First-principles data

uncovered (111) face of iridium, surface Ir atom (bonded to 9 Ir, and to Br of the adsorbate; 0.1 Å above the adsorbate-free surface's top heavy atom) beside intact adsorbed HBr, adsorption density 0.98 nm⁻²
functional: r2SCAN on r2SCAN+rVV10 geometries
remark: at best metastable, as a reacted form is lower
Q_Bader of Ir (ground state): -0.01 e
q_Bader(Ir) with the core hole (hole charge included): -0.16 e